Simulation summary

C (Fd-3m), O on C's site next to S on C's site, charge +1, spin 1/2, about Cs symmetry, nucleus: C with 4 C at 1.48 to 1.55 Å, 1.48 Å from the atom with the most spin, mean of 2 alike / HSE / isotropic ¹³C hyperfine coupling a: -28.2 MHz / axial ¹³C hyperfine coupling b (A∥ = a + 2b): 1.30 MHz / net spin on the atom (in its Voronoi cell): -0.001 electrons / net s spin on the atom (in its PAW sphere): -0.004 electrons / net p spin on the atom (in its PAW sphere): -0.017 electrons
4H-silicon carbide, P–Mg complex (P_{Si}–Mg_{Si}), 4H polytype, charge +1, spin 1, on the quasi-cubic site of Si and the quasi-cubic site of Si, about C1 symmetry, nucleus: C with 3 Si at 1.85 to 1.87 Å and 1 Mg at 2.15 Å, with the most spin / DD-PBE0 on HSE06 geometries / isotropic ¹³C hyperfine coupling a: 17.9 MHz / axial ¹³C hyperfine coupling b (A∥ = a + 2b): 22.8 MHz / net spin on the atom (in its Voronoi cell): 0.482 electrons